Simulation summary

r²SCAN predicts that ordered Sc0.5Al0.5N (P3m1) ((0001) plane strained biaxially by -2.4%) has a cell length a of 3.226 Å, a lattice parameter c of 10.71 Å, a crystal density of 3.438 g/cm3, an average nearest-neighbor distance ⟨dNN⟩ of 1.944 Å, a shortest Sc nearest-neighbour distance of 2.014 Å and a maximum first-shell bond length around scandium of 2.154 Å.
r²SCAN gives ordered Y2Hf0.5Zr0.5N3 (C2/m) a cell length a of 5.829 Å, a b-axis length of 10.14 Å, a lattice parameter c of 5.829 Å, a crystal density of 7.267 g/cm3, an average nearest-neighbor distance ⟨dNN⟩ of 2.326 Å and a cell angle beta (conventional cell) of 109.8 deg.